Calculated properties

With HSE06, we obtain for Mg on Si's site next to a vacancy of N in beta-Si3N4 (P63/m) (charge -2, spin 1/2, on the N site with 3 Si at a mean 1.73 Å, about Cs symmetry, nucleus: N with 3 Si at 1.72 to 1.78 Å, 4.5 Å from the atom with the most spin) a ¹⁴N isotropic hyperfine coupling constant of 37.1 MHz, a ¹⁴N dipolar HFCC A_dip (A∥ = A_iso + 2A_dip) of 3.91 MHz, a ¹⁴N NQCC of -2.23 MHz, a quadrupole asymmetry parameter of 0.13, an atomic spin population (Voronoi partitioning) of 0.084 electrons and a s-orbital spin population in the atom's PAW sphere of 0.012 electrons.